Compound	Space group	Functional	Result
K6PtF12	R-3, rhombohedral	r²SCAN	mean Bader basin volume (K) 19.6 Å³; mean Bader basin volume (Pt) 12.5 Å³; mean Bader basin volume (F) 17.1 Å³
Rb3PbNp3Se8	R-3m, rhombohedral	r2SCAN+rVV10	mean Bader basin volume (Rb) 29.5 Å³; mean Bader basin volume (Pb) 25.6 Å³; mean Bader basin volume (Np) 21.3 Å³; mean Bader basin volume (Se) 38.5 Å³
CdNpBr6	C2/m, monoclinic	r2SCAN+rVV10	mean Bader basin volume (Cd) 17.0 Å³; mean Bader basin volume (Np) 19.4 Å³; mean Bader basin volume (Br) 36.7 Å³
MgIrSi	Pnma, orthorhombic	r²SCAN	mean Bader basin volume (Mg) 5.6 Å³; mean Bader basin volume (Ir) 27.2 Å³; mean Bader basin volume (Si) 13.3 Å³
Ba8InGa2	Imm2	r²SCAN	mean Bader basin volume (Ba) 38.8 Å³; mean Bader basin volume (In) 61.8 Å³; mean Bader basin volume (Ga) 58.1 Å³
CrOF	P21/m	r2SCAN+U	mean Bader basin volume (Cr) 8.0 Å³; mean Bader basin volume (O) 12.4 Å³; mean Bader basin volume (F) 14.7 Å³
FeCu5Al2	P4/mmm, tetragonal	r²SCAN	mean Bader basin volume (Fe) 13.2 Å³; mean Bader basin volume (Cu) 13.9 Å³; mean Bader basin volume (Al) 7.3 Å³
Pd2Bi	Cmc2_1, orthorhombic	r²SCAN	mean Bader basin volume (Pd) 18.3 Å³; mean Bader basin volume (Bi) 20.6 Å³
NaCoIO6	P312, trigonal	r²SCAN	mean Bader basin volume (Na) 8.6 Å³; mean Bader basin volume (Co) 6.7 Å³; mean Bader basin volume (I) 8.8 Å³; mean Bader basin volume (O) 14.3 Å³
Am2Bi	I4/mmm	r2SCAN+rVV10	mean Bader basin volume (Am) 27.4 Å³; mean Bader basin volume (Bi) 41.6 Å³
Y6Sn2BiSe3	C2/m	r2SCAN+rVV10	mean Bader basin volume (Y) 16.8 Å³; mean Bader basin volume (Sn) 40.7 Å³; mean Bader basin volume (Bi) 41.5 Å³; mean Bader basin volume (Se) 34.1 Å³
Ca3Cu6Al2	Im-3m, cubic	r²SCAN	mean Bader basin volume (Ca) 14.6 Å³; mean Bader basin volume (Cu) 19.4 Å³; mean Bader basin volume (Al) 16.6 Å³
LaIrAl2	Cmcm, orthorhombic	r²SCAN	mean Bader basin volume (La) 23.1 Å³; mean Bader basin volume (Ir) 36.3 Å³; mean Bader basin volume (Al) 12.2 Å³
C12H10Cl2N2S2	Cc	r2SCAN+rVV10	mean Bader basin volume (C) 10.2 Å³; mean Bader basin volume (H) 5.3 Å³; mean Bader basin volume (N) 16.0 Å³; mean Bader basin volume (S) 25.3 Å³; mean Bader basin volume (Cl) 29.5 Å³
MgHfZr2N	P4/mmm, tetragonal	r²SCAN	mean Bader basin volume (Mg) 6.5 Å³; mean Bader basin volume (Hf) 25.6 Å³; mean Bader basin volume (Zr) 22.7 Å³; mean Bader basin volume (N) 13.6 Å³
CaMgBr4	C2/m, monoclinic	r2SCAN+rVV10	mean Bader basin volume (Ca) 13.4 Å³; mean Bader basin volume (Mg) 6.1 Å³; mean Bader basin volume (Br) 39.0 Å³
NaPdH2F8	P-1, triclinic	r2SCAN+rVV10	mean Bader basin volume (Na) 8.5 Å³; mean Bader basin volume (Pd) 9.6 Å³; mean Bader basin volume (H) 1.1 Å³; mean Bader basin volume (F) 15.1 Å³
PuIF	P4/nmm	r2SCAN+rVV10	mean Bader basin volume (Pu) 22.0 Å³; mean Bader basin volume (I) 37.3 Å³; mean Bader basin volume (F) 12.4 Å³
Sr4MgTi3O12	Im-3m, cubic	r²SCAN	mean Bader basin volume (Sr) 15.8 Å³; mean Bader basin volume (Mg) 4.3 Å³; mean Bader basin volume (Ti) 6.6 Å³; mean Bader basin volume (O) 13.0 Å³
Ba6Cu3N5	P4_2mc, tetragonal	r²SCAN	mean Bader basin volume (Ba) 27.8 Å³; mean Bader basin volume (Cu) 19.1 Å³; mean Bader basin volume (N) 18.2 Å³
Y8As3PTe3	R-3m, rhombohedral	r2SCAN+rVV10	mean Bader basin volume (Y) 19.1 Å³; mean Bader basin volume (As) 35.0 Å³; mean Bader basin volume (P) 31.7 Å³; mean Bader basin volume (Te) 41.1 Å³
La5CuGa4	P4/mmm, tetragonal	r²SCAN	mean Bader basin volume (La) 24.7 Å³; mean Bader basin volume (Cu) 25.1 Å³; mean Bader basin volume (Ga) 28.7 Å³
MoRhPt2	I-4m2, tetragonal	r²SCAN	mean Bader basin volume (Mo) 12.4 Å³; mean Bader basin volume (Rh) 14.2 Å³; mean Bader basin volume (Pt) 16.3 Å³
ScZrCo	Cm, monoclinic	r²SCAN	mean Bader basin volume (Sc) 13.1 Å³; mean Bader basin volume (Zr) 19.7 Å³; mean Bader basin volume (Co) 24.7 Å³